Relaxed structures from a DFT study of iPrOH adsorbed on bare rutile TiO2(110)

They can include metastable forms and reference structures, such as a clean host or a free molecule. Learned potentials proposed many of the starting structures, and made any amorphous part.

A slab (C3H20O79Ti36), relaxed in r2SCAN+rVV10 with the first 54 atoms held:
138
Lattice="10.9719 0 0 3.3121 10.4601 0 0 0 31" pbc="T T F"
H 0.693 0.504 5
H 3.074 2.247 5
H 5.455 3.991 5
H 7.835 5.734 5
H 10.216 7.477 5
H 12.597 9.221 5
H 6.201 1.511 5.433
O 2.484 1.582 5.391
O 4.865 3.325 5.391
H 8.581 3.255 5.433
H 10.962 4.998 5.433
O 7.245 5.068 5.391
H 2.371 6.741 5.433
O 9.626 6.812 5.391
H 4.751 8.485 5.433
O 12.007 8.555 5.391
H 7.132 10.228 5.433
O 3.415 10.299 5.391
O 6.676 0.872 6.001
O 9.057 2.615 6.001
O 11.438 4.358 6.001
O 2.846 6.102 6.001
O 5.227 7.845 6.001
O 7.608 9.588 6.001
Ti 0 0 7.27
Ti 5.486 0 7.27
O 9.032 0.152 7.27
O 4.321 1.591 7.27
Ti 2.381 1.743 7.27
Ti 7.867 1.743 7.27
O 11.413 1.895 7.27
O 6.701 3.335 7.27
Ti 4.761 3.487 7.27
Ti 10.247 3.487 7.27
O 2.821 3.639 7.27
O 9.082 5.078 7.27
Ti 1.656 5.23 7.27
Ti 7.142 5.23 7.27
O 5.202 5.382 7.27
O 11.463 6.821 7.27
Ti 4.037 6.973 7.27
Ti 9.523 6.973 7.27
O 7.583 7.125 7.27
O 2.871 8.565 7.27
Ti 6.417 8.717 7.27
Ti 11.903 8.717 7.27
O 9.963 8.869 7.27
O 5.252 10.308 7.27
O 6.676 0.872 8.538
O 9.057 2.615 8.538
O 11.438 4.358 8.538
O 2.846 6.102 8.538
O 5.227 7.845 8.538
O 7.608 9.588 8.538
O 2.406 1.725 9.307
O 4.783 3.467 9.3
O 7.18 5.221 9.306
O 9.546 6.955 9.316
O 11.916 8.689 9.306
O 3.339 10.444 9.301
Ti 6.008 4.333 10.439
Ti 13.118 9.54 10.439
O 8.642 0.689 10.533
Ti 1.23 0.829 10.466
O 11.027 2.43 10.534
Ti 3.617 2.578 10.465
O 2.439 4.176 10.535
O 4.815 5.923 10.535
Ti 8.399 6.075 10.516
Ti 10.732 7.786 10.511
O 4.743 1.028 10.565
O 7.125 2.77 10.564
O 9.505 4.508 10.581
O 11.887 6.253 10.578
O 7.193 7.668 10.554
O 3.293 7.998 10.564
O 9.575 9.412 10.553
O 5.672 9.743 10.565
Ti 6.708 0.838 10.679
Ti 9.09 2.576 10.67
Ti 11.478 4.315 10.677
Ti 2.882 6.068 10.674
Ti 5.261 7.809 10.679
Ti 7.642 9.552 10.682
O 2.395 1.737 11.847
O 4.772 3.482 11.84
O 7.127 5.226 11.828
O 11.928 8.731 11.831
O 3.326 10.456 11.842
O 9.536 6.973 11.864
O 6.706 0.85 12.532
O 9.097 2.553 12.521
O 11.498 4.292 12.521
O 2.891 6.059 12.527
O 5.251 7.818 12.532
O 7.627 9.574 12.531
Ti 2.404 1.727 13.639
Ti 4.78 3.479 13.629
Ti 7.184 5.188 13.62
Ti 11.939 8.686 13.62
Ti 3.33 10.444 13.631
O 9.058 5.043 13.798
O 11.505 6.848 13.848
Ti 9.532 6.979 13.763
O 6.689 3.344 13.941
O 7.633 7.059 13.944
O 2.879 8.588 13.948
O 10.033 8.823 13.943
O 9.097 0.097 13.982
O 4.312 1.611 13.964
Ti 7.894 1.71 14.005
O 11.472 1.842 13.992
Ti 10.267 3.455 13.972
O 2.863 3.576 13.993
Ti 1.691 5.218 13.987
O 5.244 5.312 13.975
Ti 4.074 6.946 14.008
Ti 6.434 8.708 14.002
O 5.249 10.329 13.966
Ti 8.817 10.453 14.007
O 6.7 0.852 15.079
O 9.072 2.625 15.067
O 11.377 4.442 15.075
O 2.855 6.091 15.071
O 5.265 7.815 15.08
O 7.646 9.547 15.077
H 10.355 5.82 15.891
O 9.789 6.625 15.853
H 7.04 5.793 16.035
H 8.253 4.563 16.549
C 7.788 5.523 16.787
C 8.825 6.623 16.95
H 8.353 7.604 16.878
H 7.23 5.404 17.718
C 9.607 6.495 18.24
H 10.096 5.518 18.294
H 10.368 7.272 18.306
H 8.938 6.587 19.095

A slab (C3H20O79Ti36), relaxed in r2SCAN+rVV10 with the first 54 atoms held:
138
Lattice="10.9719 0 0 3.3121 10.4601 0 0 0 31" pbc="T T F"
H 0.693 0.504 5
H 3.074 2.247 5
H 5.455 3.991 5
H 7.835 5.734 5
H 10.216 7.477 5
H 12.597 9.221 5
H 6.201 1.511 5.433
O 2.484 1.582 5.391
O 4.865 3.325 5.391
H 8.581 3.255 5.433
H 10.962 4.998 5.433
O 7.245 5.068 5.391
H 2.371 6.741 5.433
O 9.626 6.812 5.391
H 4.751 8.485 5.433
O 12.007 8.555 5.391
H 7.132 10.228 5.433
O 3.415 10.299 5.391
O 6.676 0.872 6.001
O 9.057 2.615 6.001
O 11.438 4.358 6.001
O 2.846 6.102 6.001
O 5.227 7.845 6.001
O 7.608 9.588 6.001
Ti 0 0 7.27
Ti 5.486 0 7.27
O 9.032 0.152 7.27
O 4.321 1.591 7.27
Ti 2.381 1.743 7.27
Ti 7.867 1.743 7.27
O 11.413 1.895 7.27
O 6.701 3.335 7.27
Ti 4.761 3.487 7.27
Ti 10.247 3.487 7.27
O 2.821 3.639 7.27
O 9.082 5.078 7.27
Ti 1.656 5.23 7.27
Ti 7.142 5.23 7.27
O 5.202 5.382 7.27
O 11.463 6.821 7.27
Ti 4.037 6.973 7.27
Ti 9.523 6.973 7.27
O 7.583 7.125 7.27
O 2.871 8.565 7.27
Ti 6.417 8.717 7.27
Ti 11.903 8.717 7.27
O 9.963 8.869 7.27
O 5.252 10.308 7.27
O 6.676 0.872 8.538
O 9.057 2.615 8.538
O 11.438 4.358 8.538
O 2.846 6.102 8.538
O 5.227 7.845 8.538
O 7.608 9.588 8.538
O 2.392 1.713 9.306
O 4.789 3.469 9.299
O 7.168 5.21 9.306
O 9.548 6.953 9.3
O 11.944 8.708 9.309
O 3.336 10.441 9.32
Ti 3.594 2.564 10.435
Ti 10.77 7.822 10.438
Ti 1.21 0.808 10.519
O 11.023 2.437 10.548
O 2.433 4.178 10.531
Ti 5.989 4.316 10.465
O 4.815 5.914 10.532
Ti 8.38 6.063 10.465
O 7.201 7.661 10.531
O 9.581 9.409 10.531
Ti 13.163 9.567 10.523
O 8.642 0.692 10.553
O 4.74 1.023 10.565
O 7.122 2.768 10.567
O 9.506 4.514 10.567
O 11.886 6.255 10.566
O 3.296 7.994 10.579
O 5.68 9.74 10.581
Ti 6.709 0.838 10.679
Ti 9.093 2.576 10.681
Ti 11.473 4.32 10.676
Ti 2.877 6.065 10.67
Ti 5.266 7.8 10.673
Ti 7.647 9.55 10.668
O 2.395 1.772 11.826
O 4.773 3.482 11.839
O 7.157 5.223 11.844
O 9.535 6.97 11.84
O 11.896 8.709 11.836
O 3.325 10.457 11.876
O 6.7 0.84 12.531
O 9.085 2.59 12.529
O 11.472 4.323 12.532
O 2.885 6.051 12.524
O 5.282 7.773 12.514
O 7.668 9.534 12.519
Ti 2.412 1.713 13.615
Ti 4.778 3.468 13.628
Ti 7.167 5.206 13.636
Ti 9.545 6.96 13.629
Ti 11.93 8.686 13.626
O 5.314 10.331 13.797
Ti 3.329 10.441 13.789
O 4.321 1.611 13.942
O 11.451 6.83 13.943
O 2.846 8.537 13.86
O 9.075 0.08 13.962
Ti 7.882 1.724 14.004
O 11.48 1.827 13.994
O 6.696 3.353 13.953
Ti 10.266 3.474 13.998
O 2.887 3.583 13.98
O 9.077 5.095 13.954
Ti 1.679 5.194 14.009
O 5.263 5.326 13.989
Ti 4.052 6.927 13.976
O 7.628 7.057 13.988
Ti 6.458 8.695 13.964
O 10.009 8.799 13.984
Ti 8.829 10.434 14.008
O 6.697 0.852 15.077
O 9.078 2.596 15.068
O 11.458 4.331 15.078
O 2.867 6.094 15.068
O 5.181 7.92 15.063
O 7.604 9.578 15.066
H 4.171 9.188 15.793
O 3.668 10.037 15.877
H 1.797 1.033 16.213
C 1.091 0.433 16.809
H 10.471 1.888 16.757
H 5.906 9.396 17.232
C 11.064 1.337 17.485
C 5.185 10.018 17.763
H 10.391 0.748 18.11
H 11.59 2.056 18.115
H 4.505 9.379 18.33
H 2.42 0.188 18.465

A slab (C3H20O79Ti36), relaxed in r2SCAN+rVV10 with the first 54 atoms held:
138
Lattice="10.9719 0 0 3.3121 10.4601 0 0 0 31" pbc="T T F"
H 0.693 0.504 5
H 3.074 2.247 5
H 5.455 3.991 5
H 7.835 5.734 5
H 10.216 7.477 5
H 12.597 9.221 5
H 6.201 1.511 5.433
O 2.484 1.582 5.391
O 4.865 3.325 5.391
H 8.581 3.255 5.433
H 10.962 4.998 5.433
O 7.245 5.068 5.391
H 2.371 6.741 5.433
O 9.626 6.812 5.391
H 4.751 8.485 5.433
O 12.007 8.555 5.391
H 7.132 10.228 5.433
O 3.415 10.299 5.391
O 6.676 0.872 6.001
O 9.057 2.615 6.001
O 11.438 4.358 6.001
O 2.846 6.102 6.001
O 5.227 7.845 6.001
O 7.608 9.588 6.001
Ti 0 0 7.27
Ti 5.486 0 7.27
O 9.032 0.152 7.27
O 4.321 1.591 7.27
Ti 2.381 1.743 7.27
Ti 7.867 1.743 7.27
O 11.413 1.895 7.27
O 6.701 3.335 7.27
Ti 4.761 3.487 7.27
Ti 10.247 3.487 7.27
O 2.821 3.639 7.27
O 9.082 5.078 7.27
Ti 1.656 5.23 7.27
Ti 7.142 5.23 7.27
O 5.202 5.382 7.27
O 11.463 6.821 7.27
Ti 4.037 6.973 7.27
Ti 9.523 6.973 7.27
O 7.583 7.125 7.27
O 2.871 8.565 7.27
Ti 6.417 8.717 7.27
Ti 11.903 8.717 7.27
O 9.963 8.869 7.27
O 5.252 10.308 7.27
O 6.676 0.872 8.538
O 9.057 2.615 8.538
O 11.438 4.358 8.538
O 2.846 6.102 8.538
O 5.227 7.845 8.538
O 7.608 9.588 8.538
O 2.391 1.712 9.308
O 4.787 3.468 9.299
O 7.168 5.21 9.306
O 9.548 6.953 9.299
O 11.944 8.707 9.307
O 3.339 10.443 9.321
Ti 3.591 2.565 10.438
Ti 10.771 7.823 10.437
O 8.641 0.693 10.55
Ti 1.209 0.809 10.527
O 2.433 4.178 10.531
Ti 5.988 4.315 10.463
O 4.815 5.914 10.53
Ti 8.379 6.064 10.464
O 7.201 7.661 10.529
O 9.581 9.409 10.528
Ti 13.165 9.568 10.522
O 4.741 1.023 10.565
O 11.024 2.438 10.552
O 7.121 2.768 10.564
O 9.505 4.514 10.565
O 11.887 6.256 10.565
O 3.296 7.994 10.58
O 5.679 9.739 10.584
Ti 6.709 0.838 10.676
Ti 9.092 2.577 10.678
Ti 11.471 4.323 10.674
Ti 2.877 6.065 10.67
Ti 5.267 7.799 10.674
Ti 7.646 9.552 10.666
O 2.4 1.772 11.833
O 4.774 3.485 11.838
O 7.156 5.224 11.844
O 9.535 6.971 11.84
O 11.894 8.711 11.834
O 3.319 10.457 11.875
O 6.703 0.839 12.53
O 9.078 2.593 12.525
O 11.468 4.331 12.53
O 2.886 6.048 12.524
O 5.287 7.767 12.515
O 7.67 9.532 12.517
Ti 2.419 1.702 13.626
Ti 4.776 3.471 13.627
Ti 7.164 5.208 13.635
Ti 9.547 6.962 13.628
Ti 11.938 8.682 13.623
O 2.848 8.534 13.843
O 5.31 10.324 13.784
Ti 3.327 10.457 13.793
O 4.327 1.61 13.936
O 11.452 6.828 13.945
O 9.075 0.079 13.965
Ti 7.881 1.726 14.001
O 11.47 1.829 13.96
O 6.696 3.354 13.954
Ti 10.26 3.481 13.991
O 2.888 3.583 13.978
O 9.076 5.097 13.955
Ti 1.682 5.192 14.007
O 5.263 5.328 13.991
Ti 4.049 6.933 13.977
O 7.628 7.058 13.99
Ti 6.46 8.692 13.962
O 10.011 8.798 13.984
Ti 8.837 10.429 14.002
O 6.698 0.853 15.076
O 9.08 2.597 15.063
O 11.463 4.32 15.076
O 2.866 6.095 15.068
O 5.178 7.93 15.066
O 7.606 9.581 15.061
H 4.204 9.201 15.783
O 3.649 10.016 15.873
H 1.681 2.061 16.147
H 2.794 0.63 16.253
C 1.991 1.191 16.738
H 10.236 1.8 16.867
C 0.798 0.303 17.05
C 10.589 1.067 17.593
H 2.396 1.587 17.671
H 9.767 0.391 17.831
H 4.42 9.989 17.758
H 10.881 1.595 18.502

A slab (C3H20O79Ti36), relaxed in r2SCAN+rVV10 with the first 54 atoms held:
138
Lattice="10.9719 0 0 3.3121 10.4601 0 0 0 31" pbc="T T F"
H 0.693 0.504 5
H 3.074 2.247 5
H 5.455 3.991 5
H 7.835 5.734 5
H 10.216 7.477 5
H 12.597 9.221 5
H 6.201 1.511 5.433
O 2.484 1.582 5.391
O 4.865 3.325 5.391
H 8.581 3.255 5.433
H 10.962 4.998 5.433
O 7.245 5.068 5.391
H 2.371 6.741 5.433
O 9.626 6.812 5.391
H 4.751 8.485 5.433
O 12.007 8.555 5.391
H 7.132 10.228 5.433
O 3.415 10.299 5.391
O 6.676 0.872 6.001
O 9.057 2.615 6.001
O 11.438 4.358 6.001
O 2.846 6.102 6.001
O 5.227 7.845 6.001
O 7.608 9.588 6.001
Ti 0 0 7.27
Ti 5.486 0 7.27
O 9.032 0.152 7.27
O 4.321 1.591 7.27
Ti 2.381 1.743 7.27
Ti 7.867 1.743 7.27
O 11.413 1.895 7.27
O 6.701 3.335 7.27
Ti 4.761 3.487 7.27
Ti 10.247 3.487 7.27
O 2.821 3.639 7.27
O 9.082 5.078 7.27
Ti 1.656 5.23 7.27
Ti 7.142 5.23 7.27
O 5.202 5.382 7.27
O 11.463 6.821 7.27
Ti 4.037 6.973 7.27
Ti 9.523 6.973 7.27
O 7.583 7.125 7.27
O 2.871 8.565 7.27
Ti 6.417 8.717 7.27
Ti 11.903 8.717 7.27
O 9.963 8.869 7.27
O 5.252 10.308 7.27
O 6.676 0.872 8.538
O 9.057 2.615 8.538
O 11.438 4.358 8.538
O 2.846 6.102 8.538
O 5.227 7.845 8.538
O 7.608 9.588 8.538
O 2.422 1.734 9.305
O 4.787 3.47 9.32
O 7.154 5.199 9.309
O 9.549 6.954 9.3
O 11.929 8.697 9.306
O 3.336 10.439 9.299
Ti 1.247 0.848 10.434
Ti 8.355 6.05 10.439
O 8.651 0.689 10.532
O 11.025 2.435 10.531
Ti 3.643 2.589 10.52
O 2.432 4.181 10.548
Ti 5.966 4.301 10.523
O 7.193 7.661 10.531
Ti 10.75 7.803 10.465
O 9.579 9.401 10.531
Ti 13.14 9.551 10.466
O 4.744 1.02 10.581
O 7.127 2.766 10.579
O 9.505 4.511 10.567
O 4.815 5.925 10.553
O 11.882 6.255 10.567
O 3.294 8.001 10.567
O 5.677 9.744 10.565
Ti 6.717 0.83 10.673
Ti 9.092 2.581 10.671
Ti 11.474 4.321 10.676
Ti 2.88 6.064 10.681
Ti 5.26 7.812 10.68
Ti 7.642 9.547 10.668
O 2.362 1.748 11.825
O 7.164 5.245 11.837
O 9.534 6.971 11.84
O 11.918 8.71 11.844
O 3.325 10.457 11.839
O 4.773 3.483 11.876
O 6.738 0.805 12.514
O 9.103 2.57 12.525
O 11.471 4.323 12.532
O 2.871 6.076 12.528
O 5.26 7.821 12.532
O 7.651 9.522 12.519
Ti 2.411 1.713 13.614
Ti 7.174 5.205 13.627
Ti 9.54 6.957 13.629
Ti 11.931 8.692 13.636
Ti 3.336 10.448 13.628
O 4.291 1.547 13.798
Ti 4.787 3.472 13.79
O 6.746 3.359 13.862
O 9.088 5.1 13.944
O 5.244 10.322 13.941
O 9.078 0.086 13.99
Ti 7.917 1.722 13.978
O 11.457 1.825 13.98
Ti 10.285 3.464 14.01
O 2.877 3.563 13.991
Ti 1.675 5.215 13.998
O 5.269 5.327 13.962
O 11.459 6.84 13.954
Ti 4.062 6.96 14.004
O 7.647 7.069 13.985
O 2.867 8.584 13.953
Ti 6.444 8.688 14.008
O 10.026 8.813 13.988
Ti 8.818 10.423 13.964
O 6.629 0.946 15.064
O 9.069 2.601 15.069
O 11.468 4.339 15.078
O 2.869 6.084 15.068
O 5.251 7.827 15.077
O 7.629 9.598 15.066
H 5.715 2.288 15.801
O 5.063 3.027 15.88
H 3.218 2.13 16.204
C 4.013 2.598 16.806
H 3.154 4.576 16.768
H 4.938 0.685 17.213
C 3.478 3.829 17.492
C 4.584 1.565 17.752
H 2.623 3.559 18.114
H 4.25 4.268 18.126
H 5.408 1.994 18.325
H 3.81 1.246 18.45

A slab (C3H20O79Ti36), relaxed in r2SCAN+rVV10 with the first 54 atoms held:
138
Lattice="10.9719 0 0 3.3121 10.4601 0 0 0 31" pbc="T T F"
H 0.693 0.504 5
H 3.074 2.247 5
H 5.455 3.991 5
H 7.835 5.734 5
H 10.216 7.477 5
H 12.597 9.221 5
H 6.201 1.511 5.433
O 2.484 1.582 5.391
O 4.865 3.325 5.391
H 8.581 3.255 5.433
H 10.962 4.998 5.433
O 7.245 5.068 5.391
H 2.371 6.741 5.433
O 9.626 6.812 5.391
H 4.751 8.485 5.433
O 12.007 8.555 5.391
H 7.132 10.228 5.433
O 3.415 10.299 5.391
O 6.676 0.872 6.001
O 9.057 2.615 6.001
O 11.438 4.358 6.001
O 2.846 6.102 6.001
O 5.227 7.845 6.001
O 7.608 9.588 6.001
Ti 0 0 7.27
Ti 5.486 0 7.27
O 9.032 0.152 7.27
O 4.321 1.591 7.27
Ti 2.381 1.743 7.27
Ti 7.867 1.743 7.27
O 11.413 1.895 7.27
O 6.701 3.335 7.27
Ti 4.761 3.487 7.27
Ti 10.247 3.487 7.27
O 2.821 3.639 7.27
O 9.082 5.078 7.27
Ti 1.656 5.23 7.27
Ti 7.142 5.23 7.27
O 5.202 5.382 7.27
O 11.463 6.821 7.27
Ti 4.037 6.973 7.27
Ti 9.523 6.973 7.27
O 7.583 7.125 7.27
O 2.871 8.565 7.27
Ti 6.417 8.717 7.27
Ti 11.903 8.717 7.27
O 9.963 8.869 7.27
O 5.252 10.308 7.27
O 6.676 0.872 8.538
O 9.057 2.615 8.538
O 11.438 4.358 8.538
O 2.846 6.102 8.538
O 5.227 7.845 8.538
O 7.608 9.588 8.538
O 2.401 1.732 9.306
O 4.781 3.475 9.308
O 7.162 5.219 9.307
O 9.546 6.963 9.308
O 11.924 8.704 9.308
O 3.33 10.445 9.308
Ti 1.225 0.832 10.463
Ti 3.609 2.578 10.468
Ti 5.993 4.323 10.468
Ti 8.376 6.069 10.464
Ti 10.759 7.813 10.479
Ti 13.127 9.548 10.479
O 8.643 0.694 10.555
O 4.738 1.03 10.56
O 11.023 2.436 10.55
O 7.12 2.775 10.559
O 2.433 4.178 10.552
O 9.502 4.516 10.561
O 4.814 5.923 10.552
O 11.882 6.257 10.565
O 7.196 7.667 10.551
O 3.293 8.003 10.567
O 9.575 9.411 10.554
O 5.672 9.746 10.562
Ti 6.706 0.841 10.684
Ti 9.089 2.584 10.68
Ti 11.469 4.326 10.686
Ti 2.878 6.069 10.685
Ti 5.259 7.813 10.685
Ti 7.639 9.556 10.684
O 2.396 1.737 11.846
O 4.776 3.48 11.846
O 7.157 5.223 11.846
O 9.533 6.965 11.845
O 11.919 8.706 11.843
O 3.333 10.459 11.842
O 6.686 0.866 12.526
O 9.073 2.604 12.527
O 11.457 4.334 12.531
O 2.87 6.077 12.528
O 5.256 7.825 12.53
O 7.629 9.575 12.531
Ti 2.396 1.732 13.64
Ti 4.775 3.478 13.641
Ti 7.16 5.224 13.64
Ti 9.539 6.966 13.641
Ti 3.326 10.451 13.638
Ti 11.922 8.707 13.664
O 9.078 0.107 13.924
O 11.443 6.837 13.937
O 2.874 8.596 13.923
O 10.006 8.817 13.945
O 4.313 1.622 13.965
Ti 7.883 1.746 13.996
O 11.463 1.847 13.968
O 6.688 3.362 13.963
Ti 10.268 3.479 14.015
O 2.87 3.588 13.97
O 9.067 5.104 13.961
Ti 1.673 5.22 14.013
O 5.249 5.33 13.97
Ti 4.057 6.962 14.008
O 7.625 7.072 13.968
Ti 6.432 8.706 14.016
O 5.243 10.339 13.958
Ti 8.809 10.447 14.008
O 6.714 0.843 15.083
O 9.074 2.593 15.074
O 11.453 4.351 15.08
O 2.856 6.105 15.075
O 5.235 7.842 15.079
O 7.626 9.582 15.075
H 12.04 8.596 15.786
H 9.59 0.429 16.489
H 10.563 10.208 16.619
H 3.115 9.563 16.699
C 12.024 8.937 16.861
C 13.127 9.969 17.034
O 10.75 9.43 17.169
H 13.217 7.235 17.428
H 11.47 6.951 17.476
C 12.254 7.682 17.674
H 13.222 10.223 18.092
H 12.231 7.936 18.735
